The H interstitial adjacent to Sn at the Zn position in ZnO (charge +1, Cs symmetry, local vibrational mode: the highest of 4, mainly a stretch of O-H) was studied in r2SCAN meta-GGA, where its Δω_harm (H→D at the defect) equals -971.0 cm-1, its harmonic H/D frequency ratio with the defect's H replaced by D equals 1.377 and its Δω_harm (¹⁶O → ¹⁸O at an O site 0.97 Å from the defect H) equals -10.7 cm-1.
Within r2SCAN meta-GGA, Ga on Al's site next to interstitial H in α-Al2O3 (R-3c) (charge +1, C1 symmetry, local vibrational mode: the highest of 3, mainly a stretch of O-H) (remark: rough, as the stretch pulls hard on its neighbours) is found to have a Δω_harm (H→D at the defect) of -868.5 cm-1, a harmonic H/D frequency ratio with the defect's H replaced by D of 1.374 and a Δω_harm (¹⁶O → ¹⁸O at an O site 0.99 Å from the defect H) of -10.1 cm-1.
Within r2SCAN meta-GGA, interstitial N in diamond cubic Si (Fd-3m) (charge -1, C2 symmetry, local vibrational mode: the 2nd highest of 2) is found to have a harmonic ¹⁴N → ¹⁵N isotope shift for the defect N atom of -4.0 cm-1.
The H interstitial adjacent to P at the Si position in beta-Si3N4 (charge 0, Cs symmetry, local vibrational mode: the 2nd highest of 3) was studied in r2SCAN meta-GGA (remark: may lie within the host's longitudinal optical band), where its ν_harm(¹⁵N) − ν_harm(¹⁴N) for substitution of one N at a distance of 1.00 Å from the defect H equals -16.4 cm-1.
The H interstitial adjacent to P at the C position in 4H-SiC (4H polytype, charge 0, Cs symmetry, local vibrational mode: the 3rd highest of 3) was studied in r2SCAN meta-GGA, where its Δω_harm (H→D at the defect) equals -341.9 cm-1 and its harmonic H/D frequency ratio with the defect's H replaced by D equals 1.343.
Within r2SCAN meta-GGA, the H interstitial adjacent to P at the N position in GaN (charge -1, Cs symmetry, local vibrational mode: the highest of 3, mainly a stretch of Ga-H) is found to have a Δω_harm (H→D at the defect) of -516.9 cm-1 and a harmonic H/D frequency ratio with the defect's H replaced by D of 1.400.
As on Si's site next to C on O's site in α-quartz SiO2 (P3221) (charge 0, C1 symmetry, local vibrational mode: the 2nd highest of 2, an asymmetric Si-C-As stretch, in a phonon gap) was studied in r2SCAN meta-GGA (remark: its lab check passed, but had no case like this; may lie within the host's longitudinal optical band), where its ¹²C→¹³C isotope shift of the harmonic frequency for the defect's C atom equals -24.4 cm-1 and its harmonic frequency shift on substituting ³⁰Si for ²⁸Si at a neighboring site 1.85 Å from the defect C atom equals -3.7 cm-1.
Within r2SCAN meta-GGA, Si at the Hf position adjacent to Si at the Hf position in m-HfO2 (charge 0, C1 symmetry, local vibrational mode: the 2nd highest of 2, mainly a stretch of O-Si) (remark: its lab check passed, but had no case like this; may lie within the host's longitudinal optical band) is found to have a harmonic isotope shift for ²⁸Si → ³⁰Si at both Si atoms of the defect of -8.3 cm-1 and a Δω_harm (¹⁶O → ¹⁸O at an O site 1.66 Å from the defect Si) of -21.0 cm-1.